DFT results

Calculations on a (0001)-oriented film of Sc6Sn2O (about 10 Å thick (on the ordered crystal's own axes), with Y for the outermost Sc) with MS-PBEl yield a vacuum work function of 3.30 eV.